{"formula": "V2Pd3", "sg": "I4/mmm", "case": "+3% uniaxial strain along [110]", "xc": "revTPSS", "mean density of states in a window of roughly ±0.2 eV centred on EF [states/eV per atom]": 1.020}
{"formula": "ordered GaP0.6As0.4", "sg": "C2", "xc": "DFT-LDA", "volume per atom [Å³/atom]": 20.9}
{"formula": "MnCoFe2", "sg": "P4/mmm", "case": "+1.5% uniaxial strain along [001]", "xc": "GGA-PBEsol", "volume per atom [Å³/atom]": 10.8}
{"formula": "rutile vanadium(IV) oxide", "sg": "P42/mnm", "xc": "PBEsol+DMFT", "largest paramagnetic-state d-shell local moment at long times [μB]": 0.661, "maximum short-time (τ = 0) d-shell moment [μB]": 1.575, "mass enhancement m*/m": 2.015}
{"formula": "Cu2HfSSe2", "sg": "C2/m", "case": "+2.4% uniaxial strain along [010]", "xc": "MACE-MPA-0 (machine-learned potential)", "E_strained − E_unstrained [meV per atom]": 2.944, "axial stress under uniaxial loading (tensile positive) [GPa]": 1.877}
{"formula": "Mn3Sn", "sg": "Pm-3n", "xc": "HSE", "remark": "not the ground state", "mean density of states in a window of roughly ±0.2 eV centred on EF [states/eV per atom]": 0.360, "degree of spin polarisation around EF [%]": 24.59, "G_VRH [GPa]": 32.99, "aggregate Young's modulus Y (VRH) [GPa]": 83.80, "c11 [GPa]": 132.3, "c12 [GPa]": 24.92}
{"formula": "Fe2ZrGa2", "sg": "I4/mmm", "xc": "DFT-LDA", "remark": "doubtful: it includes the strain energy of another functional's geometry", "formation energy from the elements [eV per atom]": -0.28}
{"formula": "Ti3GaC", "sg": "Pm-3m", "case": "+3% biaxial strain in the (001) plane", "xc": "GGA-PBEsol", "volume per atom [Å³/atom]": 14.7}
{"formula": "Sr3PbO4", "sg": "Pm-3m", "xc": "GGA-PBEsol", "harmonic average of the effective mass of holes over crystal directions [m0]": 0.159}
{"formula": "ZrCoNi2Al4", "sg": "P4/mmm", "case": "on the lattice of TiCoNi2Al4", "xc": "DFT-LDA", "mean density of states in a window of roughly ±0.2 eV centred on EF [states/eV per atom]": 0.494}
{"formula": "YNi4Cd", "sg": "F-43m", "xc": "PET-OMat-S (machine-learned potential)", "bulk modulus [GPa]": 131}
{"formula": "V2CrRuN4", "sg": "P3m1", "case": "-1.2% uniaxial strain along [1-100]", "xc": "GGA-PBEsol", "mean density of states in a window of roughly ±0.2 eV centred on EF [states/eV per atom]": 0.595, "E_strained − E_unstrained [meV per atom]": 2.005, "axial stress under uniaxial loading (tensile positive) [GPa]": -6.222}
{"formula": "EuAgAl3", "sg": "I4mm", "xc": "HSE", "volume per atom [Å³/atom]": 21.4}
{"formula": "Co6LiZnGa4", "sg": "I4/mmm", "case": "+1% biaxial strain in the (100) plane", "xc": "r²SCAN", "mean density of states in a window of roughly ±0.4 eV centred on EF [states/eV per atom]": 0.660, "E_strained − E_unstrained [meV per atom]": 2.480, "average in-plane stress (tensile positive) [GPa]": 3.388}
{"formula": "ordered MgSe0.125Te0.875", "sg": "Pmm2", "case": "+1.5% uniaxial strain along [010]", "xc": "r²SCAN", "volume per atom [Å³/atom]": 32.9}
{"formula": "Mo3Nb7", "sg": "C2/m", "xc": "GGA-PBEsol", "θD from elastic constants [K]": 294.1}